First-principles data

Formula; Symmetry; Case; lab value; Theory; Remark; Result
C3Sn2Zr; Imm2; -; -; TASK; -; conduction-band effective mass 0.33 m₀
Ca4Ga6O13; I-43m; -; -; HSE06; -; volume 15.9 Å³/atom
AlF5Li2; P4/mmm; -; -; r²SCAN; -; formation energy per atom -3.27 eV atom⁻¹
BaInZn3; I4mm; -; -; SevenNet-l3i5 (machine-learned potential); -; formation energy per atom -0.26 eV atom⁻¹
Mo2N4TaW; P-3m1; pressure: 3 GPa; -; PBEsol; -; electron-phonon resistivity at 300 K 14.1 μΩ cm
Cu2MgSnSSe3; Cm; -; -; MACE-MPA-0 (machine-learned potential); without LO-TO splitting; highest Γ-point phonon frequency 293 cm-1
Al2W5; R-3m; -; -; RPA@r2SCAN; -; formation energy per atom 0.12 eV atom⁻¹
Al2Se3; I41md; -; Al2Se3 (phase not stated): formation enthalpy -1.17 eV/atom (298 K); HSE06; -; formation energy per atom -1.00 eV atom⁻¹